Q: What does RPBE on r2SCAN geometries give for sodium in place of an ruthenium atom in amorphous Ru50Ti50 (mean over sites) (remark: the same calculation in r2SCAN missed its lab check; a learned potential made the glass; some hops end in hardly any well; only 1 site gave a value; sites were chosen for an easy hop of the host's atom)?
A: The Ea(vacancy hop) − Ea(Ru self-hop), from barrier difference minus vacancy binding is -0.73 eV.